- hexagonal lanthanum oxide, Si–Zr defect pair (Si_La–Zr_La), charge +2, atom: Zr with 6 O at 2.10 to 2.20 Å, part of the defect: r2SCAN ΔSCF (remark: such values missed their lab check, which had only other elements) Zr 3d binding energy minus that of zirconium substituting for lanthanum in charge state +1 0.13 eV, Zr 3d BE shift due to initial-state effects, relative to the Zr-on-La defect at q = +1 0.03 eV, Zr 3d XPS shift due to final-state effects (referenced to zirconium substituting for lanthanum in the +1 charge state) 0.10 eV
- ZrSiO4 in I41/amd, La on Zr's site, charge -1, atom: Zr with 8 O at 2.12 to 2.39 Å, 3.7 Å from the defect: PBEsol ΔSCF on r2SCAN geometries (remark: such values missed their lab check, which had only other elements) EB(Zr 3d) − EB(Zr 3d, perfect crystal) -0.27 eV